DFT results

crystal  symmetry  system  measured  theory  remark  result
Co-Pt-Cu compound Co5Pt2Cu  P3m1  -  -  PBEsol  -  near-Fermi-level density of states (DOS, window half-width ≈ 0.2 eV) 0.880 states/eV per atom; degree of spin polarisation around E_F -61.06 %; largest on-site spin moment 1.849 Bohr magnetons
La2PtZn  P4/mmm  -  -  BLYP  -  near-Fermi-level density of states (DOS, window half-width ≈ 0.2 eV) 0.949 states/eV per atom; average Fermi velocity 3.770 10⁵ m/s
C3 Ge1 Pb2  P3m1  -  -  rev-vdW-DF2  -  near-Fermi-level density of states (DOS, window half-width ≈ 0.2 eV) 0.223 states/eV per atom
Se2 Te1 Zn3  P-3m1  keeping the Sn3Se2Te lattice  -  SCAN  -  near-Fermi-level density of states (DOS, window half-width ≈ 0.2 eV) 0.341 states/eV per atom
lanthanum boride LaB2  I4/mmm  keeping the LaC2 lattice  -  r²SCAN  -  near-Fermi-level density of states (DOS, window half-width ≈ 0.2 eV) 0.411 states/eV per atom; average Fermi velocity 7.114 10⁵ m/s
Ag-Cu-Ni-Sn compound AgCu3Ni2Sn2  Pmm2  -0.75% [100] uniaxial strain  -  PBEsol  -  near-Fermi-level density of states (DOS, window half-width ≈ 0.2 eV) 0.444 states/eV per atom; strain energy 0.251 meV/atom; longitudinal stress in uniaxial tension (+) or compression (−) -0.511 GPa
Pt-In compound PtIn2  Fm-3m  -  -  LDA (VWN)  -  near-Fermi-level density of states (DOS, window half-width ≈ 0.2 eV) 0.380 states/eV per atom; average Fermi velocity 11.34 10⁵ m/s
C1 Ge1 Si2  Cm  -  -  PBE  -  near-Fermi-level density of states (DOS, window half-width ≈ 0.2 eV) 0.112 states/eV per atom
Ta-W-Ru compound TaWRu2  Pmmm  -  -  PBE  -  near-Fermi-level density of states (DOS, window half-width ≈ 0.2 eV) 1.096 states/eV per atom; average Fermi velocity 4.127 10⁵ m/s
tantalum nitride Ta2N  I41/amd  -  -  PBEsol  -  near-Fermi-level density of states (DOS, window half-width ≈ 0.2 eV) 0.392 states/eV per atom
PtNi3GeSi3  Pm  -  -  PBEsol  -  near-Fermi-level density of states (DOS, window half-width ≈ 0.2 eV) 0.303 states/eV per atom
Br1 Hg1 P1  Cm  (001) biaxial strain, ε = -0.75%  -  PBE+D3(BJ)  -  near-Fermi-level density of states (DOS, window half-width ≈ 0.2 eV) 0.131 states/eV per atom; strain energy 1.004 meV/atom; ⟨σ_∥⟩ (tension positive) -0.756 GPa
C1 Hf1 Pb1 Sn1  P3m1  keeping the GePbCSn lattice  -  r²SCAN  -  near-Fermi-level density of states (DOS, window half-width ≈ 0.2 eV) 0.561 states/eV per atom
L12 NbZn3  -  -  -  PBE  -  near-Fermi-level density of states (DOS, window half-width ≈ 0.2 eV) 0.359 states/eV per atom; average Fermi velocity 5.330 10⁵ m/s; Voigt–Reuss–Hill shear modulus 73.47 GPa; Young's modulus (Voigt–Reuss–Hill average) 184.0 GPa; single-crystal elastic constant C11 195.3 GPa; single-crystal elastic constant C12 88.07 GPa
hafnium titanium nitride Hf3Ti2N5  R-3m  -1% [0001] uniaxial strain  -  PBEsol  -  near-Fermi-level density of states (DOS, window half-width ≈ 0.2 eV) 0.371 states/eV per atom; strain energy 1.240 meV/atom; longitudinal stress in uniaxial tension (+) or compression (−) -3.616 GPa
Ag-Cu-Sn compound Ag2CuSn  P-6m2  pressure: 4 GPa  -  r²SCAN  -  near-Fermi-level density of states (DOS, window half-width ≈ 0.2 eV) 0.303 states/eV per atom
hafnium titanium nitride HfTiN2  P4/mmm  keeping the HfZrN2 lattice  -  PBEsol  -  near-Fermi-level density of states (DOS, window half-width ≈ 0.2 eV) 0.466 states/eV per atom; average Fermi velocity 6.634 10⁵ m/s; Voigt–Reuss–Hill shear modulus 139.9 GPa; Young's modulus (Voigt–Reuss–Hill average) 334.3 GPa; single-crystal elastic constant C11 369.5 GPa; single-crystal elastic constant C12 96.53 GPa
Rh-Pt compound Rh3Pt  Imm2  -  -  revTPSS  -  near-Fermi-level density of states (DOS, window half-width ≈ 0.2 eV) 1.841 states/eV per atom; average Fermi velocity 3.107 10⁵ m/s
Ca-Ga-Al compound CaGa2Al2  C2/m  keeping the SrGa2Al2 lattice  -  PBE  doubtful  near-Fermi-level density of states (DOS, window half-width ≈ 0.2 eV) 0.257 states/eV per atom
tantalum zirconium telluride TaZrTe4  P2/m  keeping the TaPtTe4 lattice  -  optB86b-vdW  -  near-Fermi-level density of states (DOS, window half-width ≈ 0.2 eV) 0.599 states/eV per atom
GaNiO3  R-3  -  -  PBE  not the ground state  near-Fermi-level density of states (DOS, window half-width ≈ 0.2 eV) 0.717 states/eV per atom; largest on-site spin moment 0.808 Bohr magnetons
Ta2NbN3  P-6  -  -  revTPSS  doubtful: the average over energy may be far from the value at the Fermi level itself, and can even change the other way  near-Fermi-level density of states (DOS, window half-width ≈ 0.2 eV) 0.102 states/eV per atom
Bi2 Ga2 In1 Sb1  P3m1  (0001) biaxial strain, ε = -0.75%  -  vdW-DF-cx  -  near-Fermi-level density of states (DOS, window half-width ≈ 0.2 eV) 0.069 states/eV per atom; strain energy 0.856 meV/atom; ⟨σ_∥⟩ (tension positive) -0.590 GPa
TaTeSe  -  sheet  -  r²SCAN+rVV10  -  near-Fermi-level density of states (DOS, window half-width ≈ 0.2 eV) 0.840 states/eV per atom
NiAl  C2/m  +2% biaxial strain in the (010) plane, other dimensions held  -  r²SCAN  -  near-Fermi-level density of states (DOS, window half-width ≈ 0.2 eV) 0.508 states/eV per atom; ⟨σ_∥⟩ (tension positive) 6.760 GPa
As2 Ga1 I2 V1  Cm  keeping the AlVAs2I2 lattice  -  vdW-DF-cx  -  near-Fermi-level density of states (DOS, window half-width ≈ 0.2 eV) 0.472 states/eV per atom; degree of spin polarisation around E_F 29.71 %; largest on-site spin moment 0.708 Bohr magnetons
hafnium niobium titanium silicide HfNb2TiSi4  R3m  -  -  LDA  -  near-Fermi-level density of states (DOS, window half-width ≈ 0.2 eV) 0.643 states/eV per atom
BiBa2NbO6  P4/mmm  on the lattice of YBa2NbO6  -  PBEsol  -  near-Fermi-level density of states (DOS, window half-width ≈ 0.2 eV) 0.138 states/eV per atom
Ti2TaVSi4  Pmmm  +2.4% uniaxial strain along [100], other dimensions held  -  PBE  -  near-Fermi-level density of states (DOS, window half-width ≈ 0.2 eV) 0.611 states/eV per atom
CdZn2PAs  P4mm  -  -  PBEsol  -  near-Fermi-level density of states (DOS, window half-width ≈ 0.2 eV) 0.236 states/eV per atom
Mg-Cd compound MgCd3  Pm-3m  -  MgCd3 (P63/mmc): shear modulus = 11 GPa (Voigt average from measured stiffnesses)  PBEsol  -  near-Fermi-level density of states (DOS, window half-width ≈ 0.2 eV) 0.366 states/eV per atom; average Fermi velocity 12.43 10⁵ m/s; Voigt–Reuss–Hill shear modulus 12.30 GPa; Young's modulus (Voigt–Reuss–Hill average) 34.44 GPa; single-crystal elastic constant C11 80.67 GPa; single-crystal elastic constant C12 45.51 GPa
α-MnTe  -  -3% [0001] uniaxial strain  -  PBE  doubtful  near-Fermi-level density of states (DOS, window half-width ≈ 0.2 eV) 0.201 states/eV per atom